Calculated properties

HSE06 gives the titanium tantalum antimonide Ti5TaSb2 (space group P-4m2) (+2% uniaxial strain along [001]) a calculated band-gap energy of 0.0 eV. PBE0 predicts that Li7NbO6 (space group R3) has a calculated band-gap energy of 6.1 eV.